Simulation summary

crystal  symmetry  case  theory  remark  ω_max(Γ) [cm⁻¹]
Sn2PbSi5  P-42m  [001] axis strained uniaxially by -2.25%  PET-MAD-S 1.6 (machine-learned potential)  without LO-TO splitting  428
stannite CuMn2InSe4  -  (001)-plane biaxial strain: -1.5%  SevenNet-0 (machine-learned potential)  without LO-TO splitting  199
Ta9Sn2Pb  C2/m  -  HSE  without LO-TO splitting  211
In4Ga2As3Sb3  P3m1  -  r²SCAN  without LO-TO splitting  247
Ni6AgSb  P-6m2  on the lattice of Ni6InSb  SevenNet-l3i5 (machine-learned potential)  without LO-TO splitting  254
TiZnIn2  P4/mmm  -  PET-OMAD-S (machine-learned potential)  without LO-TO splitting  233
Hf3RuCN3  Pm-3m  -  MACE-MPA-0 (machine-learned potential)  without LO-TO splitting  432
Ca6S5Se  C2/m  [100] axis strained uniaxially by -2%  r²SCAN  without LO-TO splitting  280
Mg3Zr2  R-3m  (0001)-plane biaxial strain: +3%  GGA-PBEsol  without LO-TO splitting  243
HfTaV2Ge2  P4mm  -  PET-OMAD-S (machine-learned potential)  without LO-TO splitting  309
MoPt  Pmma  [001] axis strained uniaxially by +1%  PET-MAD-S 1.6 (machine-learned potential)  without LO-TO splitting  209
CuSiSO2  Pmc21  at 4 GPa  r2SCAN+rVV10  without LO-TO splitting  975
MgZnTe2  P-4m2  -  MACE-MPA-0 (machine-learned potential)  without LO-TO splitting  268
Y2SbTe  R-3m  -  GGA-PBEsol  without LO-TO splitting  183
Cs2HfBr2I4  C2/m  on the lattice of Tl2HfBr2I4  r²SCAN  without LO-TO splitting  207
WGeSi  C2/m  -  GGA-PBEsol  without LO-TO splitting  392